First-principles data

bare Cu(111), surface Cu atom (bonded to 9 Cu, and to B of the adsorbate; level with the adsorbate-free surface's top heavy atom; one of 2 alike) beside intact adsorbed BCl2, coverage 1.14 per nm²; r²SCAN on r²SCAN+rVV10 geometries; ground-state partial charge on Cu from Bader analysis: -0.03 e; QTAIM charge of Cu in the presence of the core hole, including the hole's charge: 0.46 e